Computed values

With r²SCAN on r²SCAN+rVV10 geometries, we obtain for a surface Al atom (bonded to 8 Al, and to O of the adsorbate; 0.1 Å above the adsorbate-free surface's top heavy atom; one of 2 alike) beside the adsorbed product of the step H2O → OH* + H* (H2O dissociates at a bond to H) on Al(111) (clean surface) (coverage 0.91 per nm²) (remark: the product may have lower forms) a ground-state q$_{Bader}$(Al) of 0.60 e and a Bader charge on core-ionised Al, counting the hole's positive charge of -0.63 e.
With optB86b-vdW, we obtain for a bilayer of GaSe-type GaInS2 (S-In-Ga-S from the bottom) on SnS2 in AbC AccA stacking (sites lettered from the bottom, anions in capitals, strained to a common lattice) (remark: not checked against measurements) a vertical distance between the nearest atomic planes of adjacent layers of 2.985 Å, a dipole potential step (upper vacuum relative to lower vacuum) of 419.3 mV, an interlayer shear mode (SM) frequency for rigid layers of 17.3 1/cm and an interlayer breathing mode of rigid layers of 30.7 1/cm.
With r²SCAN+rVV10 on r²SCAN geometries, we obtain for one impact of a neutral 5 eV O atom on a-SiO$_{2}$ surface at a free OH coverage of 1.4 per nm² (incident along the normal, aimed at a point 0.1 Å from the highest Si atom, on a line that passes 1.28 Å from O at the top and 1.96 Å from H 0.1 Å above the top, slab at 0 K, at the moment of the greatest force on the projectile) (remark: not checked against measurements; one trajectory, not a mean; a learned potential made the glass) a potential energy V (zero for the slab at rest with the projectile far away) of 2.48 eV.
Calculations on S on P's site next to a vacancy of Ga in zinc-blende GaP (space group F-43m) (charge 0, spin 1, about C3v symmetry, nucleus: Ga with 4 P at 2.36 Å, 4.59 Å from the atom with the most spin, mean of 6 alike) with r²SCAN on HSE06 geometries (remark: the isotropic part lacks core polarization; in a test radical the isotropic part was over 25% off the all-electron value) yield a ⁶⁹Ga isotropic hyperfine coupling of -4.99 MHz and a b(⁶⁹Ga) (axial hf term, A∥ = a + 2b) of -0.18 MHz.
With DD-PBE0 on HSE06 geometries, we obtain for the N-H pair (N$_\text{As}$–H$_\text{i}$) in zincblende GaAs (charge 0, spin 1/2, about C3v symmetry, nucleus: Ga with 1 H at 2.19 Å and 3 As at 2.43 Å, with the most spin) a net spin within the atom's Voronoi cell of 0.288 electrons.
With DFT-HSE06, we obtain for Si on B's site next to interstitial H in cubic BAs (space group F-43m) (in its lowest form at each charge) (remark: not checked against measurements) a lowest principal elastic dipole moment at charge 0 (positive sign: defect expands the lattice) of 8.6 eV, an intermediate eigenvalue of the elastic dipole tensor in charge state 0 (positive for lattice expansion) of 17.3 eV and a largest eigenvalue of the defect force-dipole tensor at charge 0 (positive when the defect expands the lattice) of 17.3 eV.
Calculations on Zn_Pd in a-Pd$_{80}$Si$_{20}$ (mean over sites) with PBEsol on r²SCAN geometries (remark: the same calculation in r2SCAN missed its lab check; a learned potential made the glass; some hops end in hardly any well; only 2 sites gave a value; sites were chosen for an easy hop of the host's atom) yield a ΔQ relative to Pd self-diffusion (ΔE$_{m}$ − E$_{b}$, vacancy mechanism, E$_{b}$ > 0 for attraction) of -0.03 eV.
With r²SCAN molecular dynamics, we obtain for the recoil ejection of H2O from the surface of hydroxylated monoclinic HfO2(-111), with 2.3 terminal OH, 2.3 bridging OH and 2.3 H2O per nm² (kick along the outward normal to the group H2O as a whole, which has 1 O-Hf bond to the surface and whose O lies 0.25 Å below the highest atom, 1.31 nm² cell at 0 K, one trajectory after a recoil of 1.59 eV) (remark: may be off, as the trajectory didn't conserve energy well) a normal translational energy of H$_{2}$O at t = 13.3 fs of 1.16 eV, a normal translational energy of H$_{2}$O at t = 29.8 fs of 0.74 eV, a normal translational energy of H$_{2}$O at t = 49.3 fs of 0.49 eV, a normal translational energy of H$_{2}$O at t = 71.8 fs of 0.35 eV and a normal translational energy of H$_{2}$O at t = 100.3 fs of 0.27 eV.
Calculations on an In adatom on a free-standing 1H-MoS$_{2}$ monolayer with a single top-side S vacancy, biaxially stretched by 2% (where it lands from below) with r²SCAN+rVV10 yield a net Bader charge of In of 0.73 e, an atomic moment of indium by Hirshfeld analysis of 0.00 Bohr magnetons, a total spin magnetic moment of 1 Bohr magnetons and a distance of closest approach between In and S atoms of 2.84 Å.
Calculations on an O atom (bonded to 2 In and 2 Zn; 3.35 Å from the defect) at an O vacancy holding one H (charge -1; as H on metal; the missing O was bonded to 2 In and 1 Ga; nearest metals Ga at 2.0 Å, In at 2.4 Å, In at 2.4 Å, Zn at 3.1 Å and Ga at 3.1 Å) in amorphous InGaZnO_x (In/Ga/Zn molar ratio 2/1/3) with DFT-r2SCAN (remark: not checked against measurements; a learned potential made the glass; it may ionize in a larger cell; metals trap two of the electrons, and in HSE06 such forms are almost never as stable as charge +1; includes a lasting rearrangement of the glass; without the cell's charged background, about 0.2 eV higher per unit of positive charge; with the core hole its sign may differ) yield an initial-state chemical shift of the O 1s binding energy from its mean in the defect-free film of -0.37 eV and a defect-induced initial-state shift in the O 1s binding energy of the same atom of -0.22 eV.
Calculations on Br at the coincidence interface of Mo(001) with TiN(001) (one solute atom per 0.79 nm², matched at 8:9 surface cells, rotated by 45°, TiN strained by -0.7% and -0.7%) with DFT-r2SCAN (remark: not checked against measurements; an idealized interface, with no sites tried inside the TiN) yield a segregation energy at the most stable site, relative to a substitutional site in bulk Mo (negative = favorable segregation) of -3.02 eV.
With a mean-field microkinetic model on r²SCAN+rVV10//rev-vdW-DF2 (worse than guessing on published processes), we obtain for a thermal ALD recipe for PtSi (pulse order: PtF$_{6}$, SiH$_{3}$Cl) on PtSi(011) with Si surface termination (b < a < c cell) (doses: 10 Pa for 2 s then 100 Pa for 10 s, with 5 s purges) (remark: this model missed its lab check; some by-products' volatility is assumed; saturation is unsure, as dense layers rebuild the surface; no growth of PtSi; that may be false, as this functional puts deposition too far uphill; the outcome rests on a by-product's vapour pressure, which is very unsure) a net areal density of Pt atoms added per cycle at 200 °C of 0.00 atoms/nm² and a net areal density of Si atoms added per cycle at 200 °C of 0.00 atoms/nm².
Calculations on the Ta interstitial (Ta$_\text{i}$) in ordered In$_{0.25}$Al$_{0.75}$As (space group P$\bar{4}$3m, No. 215) (an ordered alloy) with DFT-HSE06 (remark: a lower state may be missing; this method missed its lab check) yield a most positive stable charge state of 2 e.
Calculations on an O atom (bonded to 1 Si at 1.64 Å and 1 Al at 1.91 Å with an angle of 123°; bonded to the added Si; 0.4 Å into the amorphous Al2O3 from the interface) at a Ga dangling bond (backed by two As and one O) with Si in place of the Ga (charge +1; spin moment 1 μB; 0.5 Å into the In0.5Ga0.5As from the interface) in a stack of Al$_{2}$O$_{3}$ on the cation-terminated In$_{0.5}$Ga$_{0.5}$As(001) surface with r²SCAN ΔSCF on HSE06 geometries (remark: atoms' shifts narrowly missed their lab check; one small model of the interface; the alloy is an ordered stand-in; the mean of any spin-split line; the defect has rebonded away from its first site) yield an O 1s CLS vs. mean BE inside defect-free a-Al$_{2}$O$_{3}$ of 0.21 eV.
Calculations on an O atom (in C12H10Co2O6; bonded to C; 2.8 Å above the adsorbate-free surface's top heavy atom) of reacted dicobalt hexacarbonyl tert-butylacetylene (rearranged) on clean (10$\bar{1}$0) surface of AlN (coverage 0.59 per nm²) with r²SCAN ΔSCF on r²SCAN+rVV10 geometries (remark: not checked against measurements; other products may be lower; less sure, as electrons probably drifted into a level that the hole pulls down) yield a core-level O 1s binding-energy shift (relative to O bonded to C in gaseous CCTBA) of -1.27 eV and a final-state (screening) part of the O 1s shift (relative to O bonded to C in gaseous CCTBA) of -1.25 eV.
With DFT-r2SCAN, we obtain for interstitial O paired with F sitting off-centre in the Rh vacancy in Rh (space group Fm$\bar{3}$m, No. 225) (108-site supercell, 2.22 Å apart, sharing no host neighbours, F beside 3 Rh, O beside 3 Rh) (remark: not checked against measurements; may include binding to the vacancy beside F; the interaction reaches far, so further shells and periodic images may matter) a binding energy E$_{b}$ (positive values indicate an attractive interaction) of 1.224 eV.
With r²SCAN+rVV10, we obtain for the reaction Si2Cl6(g) → Si2Cl5* + Cl* (dissociative adsorption) at the two atoms of one dimer (bare Si and bare Si) on otherwise Cl-covered Si(001)-2×1 (2.36 nm² cell) (remark: its k-points omit Γ, so the gap may be too wide) an E$_{HOMO}$ − E$_{vac}$ of the slab before the reaction step of -6.07 eV and an E$_{LUMO}$ of the slab vs. vacuum (before the step) of -4.90 eV.
Calculations on an Os atom occupying an Al lattice site (Os$_\text{Al}$) in alpha-Al$_{2}$O$_{3}$ (charge +2, spin 3/2, about C3 symmetry, nucleus: O with 3 Al at 1.92 to 2.11 Å and 1 Os at 1.96 Å, 1.96 Å from the atom with the most spin, mean of 3 alike) with DFT-HSE06 yield a ¹⁷O hyperfine coupling (A$_{xx}$ + A$_{yy}$ + A$_{zz}$)/3 of -2.10 MHz, an electron–nuclear dipolar coupling constant T for ¹⁷O (A∥ = A$_{iso}$ + 2T) of 2.87 MHz, a net spin within the atom's Voronoi cell of 0.091 electrons, a PAW-sphere s spin population of the atom of 0.001 electrons and a p-projected spin magnetization within the atom's PAW sphere of 0.053 electrons.
With DFT (LDA), we obtain for antipolar orthorhombic Pbca HfO$_{2}$ with a gadolinium cation fraction of 12.5% and a compensating oxygen-vacancy concentration of 3.12% of O sites (clamped to the polar phase's (111) plane at -2% biaxial strain, in its own lowest orientation, one quasi-random Hf28Gd4O62 cell) (remark: not checked against measurements) a pseudocubic lattice parameter, shortest axis of 5.008 Å, an intermediate pseudocubic lattice parameter of 5.046 Å and a largest of the three pseudocubic cell lengths of 5.133 Å.
With DFT-r2SCAN, we obtain for an O atom (bonded to 2 In and 2 Zn; 3.74 Å from the defect) at an O vacancy with one H 3.3 Å away (charge -1; as H on metal; the missing O was bonded to 2 In and 2 Zn; the metals nearest to the vacant site are In at 1.6 Å, Zn at 1.8 Å, Zn at 2.0 Å, Zn at 2.3 Å and Zn at 3.6 Å) in amorphous InGaZnO_x (In/Ga/Zn molar ratio 5/1/6) (remark: such values missed their lab check; a learned potential made the glass; it may ionize in a larger cell; metals trap two of the electrons, and in HSE06 such forms are almost never as stable as charge +1) a ¹⁷O quadrupole coupling C_Q (eQV_zz/h) of 3.02 MHz and an electric field gradient asymmetry parameter of 0.16.
Calculations on an O atom (bonded to 1 In and 3 Zn; 3.78 Å from the defect) at interstitial H (charge -1; as a hydroxyl; nearest metals Ga at 2.3 Å, Zn at 2.4 Å, Zn at 2.5 Å, Zn at 2.6 Å and In at 2.6 Å) in a-InGaZnO$_{4}$ (cooling rate 3 K/ps) with HSE06 on r²SCAN geometries (remark: such values missed their lab check; a learned potential made the glass; it may ionize in a larger cell; metals trap two of the electrons, and in HSE06 such forms are almost never as stable as charge +1) yield a ¹⁷O quadrupole coupling C_Q (eQV_zz/h) of 2.33 MHz.
Calculations on interstitial Au in WC (space group P-6m2) with DFT-r2SCAN (remark: not checked against measurements; it pushes an atom of C off its site) yield a solution energy of Au relative to bulk Au of 13.70 eV.
Calculations on the Fe-F pair (Fe$_\text{Ga}$–F$_\text{i}$) in hexagonal GaN (charge -1, spin 5/2, about Cs symmetry, nucleus: Ga with 4 N at 1.90 to 1.96 Å, 3.2 Å from the atom with the most spin, mean of 2 alike) with DD-PBE0 on HSE06 geometries yield a ⁶⁹Ga quadrupole coupling constant of -9.82 MHz and a net spin within the atom's Voronoi cell of 0.008 electrons.
Calculations on Sr-doped tetragonal (P42/nmc) Hf$_{0.75}$Zr$_{0.25}$O$_{2}$ with Sr on 3.12% of cation sites and compensating vacancies on 1.56% of O sites (stress-free, one quasi-random Hf23Zr8SrO63 cell) with DFT-PBEsol (remark: the same calculation in r2SCAN+rVV10 missed its lab check; the tetragonal cell is distorted, and is tetragonal only on average) yield an energy difference from the polar Pca2_1 phase, E − E(Pca2_1) of 29.6 meV per formula unit.